ordered Y$_2$NiAl$_{0.5}$Ga$_{0.5}$ (P4/mmm, #123) was studied in BEEF-vdW (remark: doubtful: it includes the strain energy of another functional's geometry), where its energy of mixing from Y2NiGa and Y2NiAl in the P4/mmm structure equals 4.604 meV/atom.